Computed values

compound & symmetry & case & method & remark & result \\
\hline
diamond cubic Si & Fd-3m & interstitial Pt, in its lowest form at each charge & hybrid DFT (HSE06) & - & formation energy relative to the unstrained crystal at -1.5% hydrostatic volume strain, charge +1, Fermi energy at the valence band edge 139 meV; formation energy relative to the unstrained crystal at +1.5% hydrostatic volume strain, charge +1, Fermi energy at the valence band edge -132 meV; E$_{form}$(ε = +1%) − E$_{form}$(ε = 0), uniaxial σ ∥ [110], q = +1, E$_F$ = E$_V$, lowest-energy orientation -37 meV \\
ordered Hf$_{0.5}$Zr$_{0.5}$O$_2$ & Pc, monoclinic & F$_{\mathrm{O}}$–Si$_{\mathrm{Hf}}$ complex, atomically ordered alloy, global-minimum geometry for each charge state q & hybrid DFT (HSE06) & not checked against measurements & formation energy relative to the unstrained crystal at -1.5% hydrostatic volume strain, charge -1, Fermi energy at the valence band edge 147 meV; formation energy relative to the unstrained crystal at +1.5% hydrostatic volume strain, charge -1, Fermi energy at the valence band edge -153 meV; strain-induced shift in formation energy under -2% in-plane biaxial strain on (001), q = -1, E$_F$ = E$_{VBM}$ 389 meV; strain-induced shift in formation energy under +2% in-plane biaxial strain on (001), q = -1, E$_F$ = E$_{VBM}$ -508 meV; change in defect formation energy at -1% strain under uniaxial stress along [100], charge state -1, Fermi level at the VBM 54 meV; change in defect formation energy at +1% strain under uniaxial stress along [100], charge state -1, Fermi level at the VBM -74 meV \\
beta-Si$_3$N$_4$ & - & Al$_{\mathrm{Si}}$, most favourable atomic arrangement for each defect charge & hybrid DFT (HSE06) & the supercell may bias an open shell's anisotropy; not checked against measurements & ΔE$_f$ (q = 0) at a hydrostatic volume change ΔV/V$_0$ = -1.5% 120 meV; ΔE$_f$ (q = 0) at a hydrostatic volume change ΔV/V$_0$ = +1.5% -120 meV; ΔE$_{form}$ (-2% biaxial strain, (001) plane, q = 0) 321 meV; ΔE$_{form}$ (+2% biaxial strain, (001) plane, q = 0) -366 meV; formation enthalpy change of the defect in charge state 0 with uniaxial loading along [100] to -1% strain, preferred orientation 24 meV; formation enthalpy change of the defect in charge state 0 with uniaxial loading along [100] to +1% strain, preferred orientation -68 meV \\
HfO2 & Pca21 & Ti on Hf's site next to a vacancy of O, in its lowest form at each charge & hybrid DFT (HSE06) & the supercell may bias an open shell's anisotropy; not checked against measurements & formation energy relative to the unstrained crystal at -1.5% hydrostatic volume strain, charge -1, Fermi energy at the valence band edge -56 meV; formation energy relative to the unstrained crystal at +1.5% hydrostatic volume strain, charge -1, Fermi energy at the valence band edge 42 meV; strain-induced shift in formation energy under -2% in-plane biaxial strain on (001), q = -1, E$_F$ = E$_{VBM}$ -142 meV; strain-induced shift in formation energy under +2% in-plane biaxial strain on (001), q = -1, E$_F$ = E$_{VBM}$ -11 meV; change in defect formation energy at -1% strain under uniaxial stress along [100], charge state -1, Fermi level at the VBM -28 meV; change in defect formation energy at +1% strain under uniaxial stress along [100], charge state -1, Fermi level at the VBM 13 meV \\
cubic In$_2$O$_3$ & - & Bi$_{\mathrm{In}}$, most favourable atomic arrangement for each defect charge & hybrid DFT (HSE06) & not checked against measurements & ΔE$_f$ (q = 0) at a hydrostatic volume change ΔV/V$_0$ = -1.5% 155 meV; ΔE$_f$ (q = 0) at a hydrostatic volume change ΔV/V$_0$ = +1.5% -150 meV; ΔE$_f$ at -2% biaxial strain in the (001) plane, lowest-energy defect orientation, q = 0 190 meV; ΔE$_f$ at +2% biaxial strain in the (001) plane, lowest-energy defect orientation, q = 0 -224 meV; formation enthalpy change of the defect in charge state 0 with uniaxial loading along [110] to -1% strain, preferred orientation 11 meV; formation enthalpy change of the defect in charge state 0 with uniaxial loading along [110] to +1% strain, preferred orientation -55 meV \\
zinc-blende ZnS & F$\bar{4}$3m, cubic & Vac$_{\mathrm{S}}$–H$_{\mathrm{i}}$ complex, most favourable atomic arrangement for each defect charge & hybrid DFT (HSE06) & not checked against measurements & formation energy relative to the unstrained crystal at -1.5% hydrostatic volume strain, charge -1, Fermi energy at the valence band edge -86 meV; formation energy relative to the unstrained crystal at +1.5% hydrostatic volume strain, charge -1, Fermi energy at the valence band edge 69 meV; change in defect formation energy at -2% biaxial strain in the (001) plane, most favorable orientation, charge state -1, Fermi level at the VBM -370 meV; change in defect formation energy at +2% biaxial strain in the (001) plane, most favorable orientation, charge state -1, Fermi level at the VBM -113 meV; E$_{form}$(ε = -1%) − E$_{form}$(ε = 0), uniaxial σ ∥ [110], q = -1, E$_F$ = E$_V$, lowest-energy orientation -118 meV; E$_{form}$(ε = +1%) − E$_{form}$(ε = 0), uniaxial σ ∥ [110], q = -1, E$_F$ = E$_V$, lowest-energy orientation -33 meV \\
CaF2-type CoSi$_2$ & - & Ir$_{\mathrm{Co}}$ & DFT (PBEsol) & not checked against measurements & formation energy change ΔE$_{form}$ for a -1.5% hydrostatic change in cell volume 150 meV; formation energy change ΔE$_{form}$ for a +1.5% hydrostatic change in cell volume -141 meV; strain-induced change in formation energy, (001) biaxial strain of -2% 141 meV; strain-induced change in formation energy, (001) biaxial strain of +2% -159 meV; formation energy change ΔE$_{form}$ (uniaxial stress ∥ [100], -1% strain) 22 meV; formation energy change ΔE$_{form}$ (uniaxial stress ∥ [100], +1% strain) -25 meV \\
β-Ga$_2$O$_3$ & - & Mn$_{\mathrm{Ga}}$, most favourable atomic arrangement for each defect charge & hybrid DFT (HSE06) & the supercell may bias an open shell's anisotropy; not checked against measurements & ΔE$_f$ (q = 0) at a hydrostatic volume change ΔV/V$_0$ = -1.5% 20 meV; ΔE$_f$ (q = 0) at a hydrostatic volume change ΔV/V$_0$ = +1.5% -20 meV; ΔE$_{form}$ (-2% biaxial strain, (001) plane, q = 0) 34 meV; ΔE$_{form}$ (+2% biaxial strain, (001) plane, q = 0) -42 meV; formation energy relative to the unstrained crystal at -1% strain under [100] uniaxial stress, defect charge 0 -19 meV; formation energy relative to the unstrained crystal at +1% strain under [100] uniaxial stress, defect charge 0 16 meV \\
L12 Al3Sc & Pm-3m & Zr on Sc's site & DFT (PBEsol) & not checked against measurements & formation energy change ΔE$_{form}$ for a -1.5% hydrostatic change in cell volume -2 meV; formation energy change ΔE$_{form}$ for a +1.5% hydrostatic change in cell volume 4 meV; strain-induced change in formation energy, (001) biaxial strain of -2% -5 meV; strain-induced change in formation energy, (001) biaxial strain of +2% 6 meV; formation energy change ΔE$_{form}$ (uniaxial stress ∥ [100], -1% strain) -1 meV; formation energy change ΔE$_{form}$ (uniaxial stress ∥ [100], +1% strain) 1 meV \\
CsCl-type RuAl & - & Rh$_{\mathrm{Ru}}$ & DFT (PBEsol) & not checked against measurements & formation energy change ΔE$_{form}$ for a -1.5% hydrostatic change in cell volume -5 meV; formation energy change ΔE$_{form}$ for a +1.5% hydrostatic change in cell volume 5 meV; strain-induced change in formation energy, (001) biaxial strain of -2% -2 meV; strain-induced change in formation energy, (001) biaxial strain of +2% 13 meV; formation energy change ΔE$_{form}$ (uniaxial stress ∥ [100], -1% strain) 0 meV; formation energy change ΔE$_{form}$ (uniaxial stress ∥ [100], +1% strain) 2 meV \\
monoclinic ZrO2 & P21/c & Cl on O's site next to F on O's site, in its lowest form at each charge & hybrid DFT (HSE06) & the supercell may bias an open shell's anisotropy; not checked against measurements & formation energy relative to the unstrained crystal at -1.5% hydrostatic volume strain, charge +1, Fermi energy at the valence band edge 89 meV; formation energy relative to the unstrained crystal at +1.5% hydrostatic volume strain, charge +1, Fermi energy at the valence band edge -135 meV; strain-induced shift in formation energy under -2% in-plane biaxial strain on (001), q = +1, E$_F$ = E$_{VBM}$ 412 meV; strain-induced shift in formation energy under +2% in-plane biaxial strain on (001), q = +1, E$_F$ = E$_{VBM}$ -416 meV; change in defect formation energy at -1% strain under uniaxial stress along [100], charge state +1, Fermi level at the VBM -11 meV; change in defect formation energy at +1% strain under uniaxial stress along [100], charge state +1, Fermi level at the VBM -5 meV \\
C & Fd$\bar{3}$m, cubic & N$_{\mathrm{C}}$–C$_{\mathrm{i}}$ complex, most favourable atomic arrangement for each defect charge & hybrid DFT (HSE06) & - & ΔE$_f$ (q = 0) at a hydrostatic volume change ΔV/V$_0$ = -1.5% 432 meV; ΔE$_f$ (q = 0) at a hydrostatic volume change ΔV/V$_0$ = +1.5% -421 meV; ΔE$_f$ at -2% biaxial strain in the (001) plane, lowest-energy defect orientation, q = 0 233 meV; ΔE$_f$ at +2% biaxial strain in the (001) plane, lowest-energy defect orientation, q = 0 -1359 meV; formation enthalpy change of the defect in charge state 0 with uniaxial loading along [110] to -1% strain, preferred orientation 45 meV; formation enthalpy change of the defect in charge state 0 with uniaxial loading along [110] to +1% strain, preferred orientation -343 meV \\
InGaZnO4 & P2/m & Hf on In's site next to Li on Zn's site, with its cations ordered, in its lowest form at each charge & hybrid DFT (HSE06) & the supercell may bias an open shell's anisotropy; not checked against measurements & formation energy relative to the unstrained crystal at -1.5% hydrostatic volume strain, charge +1, Fermi energy at the valence band edge -23 meV; formation energy relative to the unstrained crystal at +1.5% hydrostatic volume strain, charge +1, Fermi energy at the valence band edge 11 meV; strain-induced shift in formation energy under -2% in-plane biaxial strain on (001), q = +1, E$_F$ = E$_{VBM}$ -50 meV; strain-induced shift in formation energy under +2% in-plane biaxial strain on (001), q = +1, E$_F$ = E$_{VBM}$ 41 meV; change in defect formation energy at -1% strain under uniaxial stress along [100], charge state +1, Fermi level at the VBM 7 meV; change in defect formation energy at +1% strain under uniaxial stress along [100], charge state +1, Fermi level at the VBM -9 meV \\
4H-SiC & - & P$_{\mathrm{C}}$–F$_{\mathrm{i}}$ complex, most favourable atomic arrangement for each defect charge & hybrid DFT (HSE06) & not checked against measurements & ΔE$_f$ (q = 0) at a hydrostatic volume change ΔV/V$_0$ = -1.5% 433 meV; ΔE$_f$ (q = 0) at a hydrostatic volume change ΔV/V$_0$ = +1.5% -420 meV; ΔE$_{form}$ (-2% biaxial strain, (001) plane, q = 0) 1021 meV; ΔE$_{form}$ (+2% biaxial strain, (001) plane, q = 0) -974 meV; formation enthalpy change of the defect in charge state 0 with uniaxial loading along [100] to -1% strain, preferred orientation 188 meV; formation enthalpy change of the defect in charge state 0 with uniaxial loading along [100] to +1% strain, preferred orientation -200 meV \\
θ-CuAl$_2$ & I4/mcm, tetragonal & Ti$_{\mathrm{Cu}}$ & DFT (PBEsol) & not checked against measurements & formation energy change ΔE$_{form}$ for a -1.5% hydrostatic change in cell volume 110 meV; formation energy change ΔE$_{form}$ for a +1.5% hydrostatic change in cell volume -106 meV; strain-induced change in formation energy, (001) biaxial strain of -2% 225 meV; strain-induced change in formation energy, (001) biaxial strain of +2% -182 meV; formation energy change ΔE$_{form}$ (uniaxial stress ∥ [100], -1% strain) 31 meV; formation energy change ΔE$_{form}$ (uniaxial stress ∥ [100], +1% strain) -31 meV \\
alpha-Al2O3 & R-3c & Ge on Al's site next to a vacancy of O, in its lowest form at each charge & hybrid DFT (HSE06) & the supercell may bias an open shell's anisotropy; not checked against measurements & ΔE$_f$ (q = 0) at a hydrostatic volume change ΔV/V$_0$ = -1.5% 126 meV; ΔE$_f$ (q = 0) at a hydrostatic volume change ΔV/V$_0$ = +1.5% -133 meV; ΔE$_{form}$ (-2% biaxial strain, (001) plane, q = 0) 146 meV; ΔE$_{form}$ (+2% biaxial strain, (001) plane, q = 0) -309 meV; formation enthalpy change of the defect in charge state 0 with uniaxial loading along [100] to -1% strain, preferred orientation 8 meV; formation enthalpy change of the defect in charge state 0 with uniaxial loading along [100] to +1% strain, preferred orientation -69 meV \\